First-principles data

Boltzmann equation in r²SCAN run on stannite CuZn₂GaSe₄ finished: share of the lattice thermal conductivity that is tunnelling between modes at 300 K by the Boltzmann equation in r2SCAN = 2.00 %, ratio of the best direction's lattice thermal conductivity to the worst's at 300 K by the Boltzmann equation in r2SCAN = 1.09, lattice thermal conductivity in its worst direction at 300 K by the Boltzmann equation in r2SCAN = 9.21 W/(m K), mean width of the phonons, as a share of their frequency, at 300 K by the Boltzmann equation in r2SCAN = 1.40 %, mean lattice thermal conductivity in r2SCAN at 300 K = 9.47 W/(m K)
Boltzmann equation in r²SCAN+rVV10 run on Au2TeS (Cm) finished: share of the lattice thermal conductivity that is tunnelling between modes at 300 K by the Boltzmann equation in r2SCAN = 0.41 %, mean width of the phonons, as a share of their frequency, at 300 K by the Boltzmann equation in r2SCAN = 0.87 %
Boltzmann equation in r²SCAN run on Al2AsP (R3m) finished: share of the lattice thermal conductivity that is tunnelling between modes at 300 K by the Boltzmann equation in r2SCAN = 0.15 %, ratio of the best direction's lattice thermal conductivity to the worst's at 300 K by the Boltzmann equation in r2SCAN = 1.39, lattice thermal conductivity in its worst direction at 300 K by the Boltzmann equation in r2SCAN = 49.90 W/(m K), mean width of the phonons, as a share of their frequency, at 300 K by the Boltzmann equation in r2SCAN = 0.33 %, mean lattice thermal conductivity in r2SCAN at 300 K = 62.8 W/(m K)
Boltzmann equation in r²SCAN run on YMoB₄ (Pbam) finished: share of the lattice thermal conductivity that is tunnelling between modes at 300 K by the Boltzmann equation in r2SCAN = 0.67 %, ratio of the best direction's lattice thermal conductivity to the worst's at 300 K by the Boltzmann equation in r2SCAN = 1.25, lattice thermal conductivity in its worst direction at 300 K by the Boltzmann equation in r2SCAN = 39.16 W/(m K), mean width of the phonons, as a share of their frequency, at 300 K by the Boltzmann equation in r2SCAN = 0.39 %, mean lattice thermal conductivity at 300 K by the Boltzmann equation in r2SCAN = 43.56 W/(m K)
Boltzmann equation in r²SCAN run on columbite-type magnesium niobate finished: share of the lattice thermal conductivity that is tunnelling between modes at 300 K by the Boltzmann equation in r2SCAN = 10.22 %, ratio of the best direction's lattice thermal conductivity to the worst's at 300 K by the Boltzmann equation in r2SCAN = 1.65, lattice thermal conductivity in r2SCAN at 300 K in the worst direction = 4.95 W/(m K), mean width of the phonons, as a share of their frequency, at 300 K by the Boltzmann equation in r2SCAN = 1.66 %, mean lattice thermal conductivity at 300 K by the Boltzmann equation in r2SCAN = 6.12 W/(m K)
Boltzmann equation in r²SCAN run on rocksalt scandium nitride (Fm3̄m) finished: share of the lattice thermal conductivity that is tunnelling between modes at 300 K by the Boltzmann equation in r2SCAN = 0.46 %, ratio of the best direction's lattice thermal conductivity to the worst's at 300 K by the Boltzmann equation in r2SCAN = 1.00, lattice thermal conductivity in its worst direction at 300 K by the Boltzmann equation in r2SCAN = 39.35 W/(m K), mean width of the phonons, as a share of their frequency, at 300 K by the Boltzmann equation in r2SCAN = 1.26 %, mean lattice thermal conductivity at 300 K by the Boltzmann equation in r2SCAN = 39.35 W/(m K); vs experiment: thermal conductivity = 27.9 W/(m K) (cubic)
Boltzmann equation in r²SCAN run on Ti₄GaAlN₂ (P6̄m2) finished: share of the lattice thermal conductivity that is tunnelling between modes at 300 K by the Boltzmann equation in r2SCAN = 0.58 %, mean width of the phonons, as a share of their frequency, in r2SCAN at 300 K = 0.6 %
Boltzmann equation in r²SCAN run on CaV2O6 (C2/m) finished: share of the lattice thermal conductivity that is tunnelling between modes at 300 K by the Boltzmann equation in r2SCAN = 10.81 %, ratio of the best direction's lattice thermal conductivity to the worst's at 300 K by the Boltzmann equation in r2SCAN = 3.68, lattice thermal conductivity in its worst direction at 300 K by the Boltzmann equation in r2SCAN = 1.87 W/(m K), mean width of the phonons, as a share of their frequency, at 300 K by the Boltzmann equation in r2SCAN = 3.75 %, mean lattice thermal conductivity in r2SCAN at 300 K = 4.06 W/(m K)